DFT results

M06-SX run on PtSeO4 (I-4), on the lattice of PtSO4 finished: calculated electronic band gap = 3.5 eV
AM05 run on MgAs2P2 (P21/c, No. 14) finished: formation energy = -0.2 eV per atom
DFT-PBEsol run on Cs2SnTeO6 (R3, No. 146) finished: calculated electronic band gap = 2.5 eV
HSE06+D3(BJ) run on TiPt2Se4Te2 (P-3m1, No. 164), ε_[11-20] = -2%, uniaxial finished: volume = 21 Å^3/atom